Computed values

We ran WC on In₃PAsBi (Imm2) (remark: doubtful: it includes the strain energy of another functional's geometry) and found that its ΔHf is -0.1 eV/atom. When Li₂TlAsI₆ (R-3) is calculated with GGA-PBEsol, the ΔHf is -0.9 eV/atom. When Sr₂GaNbO₆ (I4/m) is calculated with GGA-PBEsol, the lowest optical phonon frequency at Γ (imaginary shown as negative) is 16.58 1/cm, the ⟨ε∞⟩ is 4.818, the direction-averaged n(0) is 2.195 and the birefringence (ne − no) is 0.013. When Au2Br3Cl (Pm) is calculated with MACE-MPA-0 (machine-learned potential) (remark: doubtful: it includes the strain energy of another functional's geometry), the ΔHf is -0.3 eV/atom.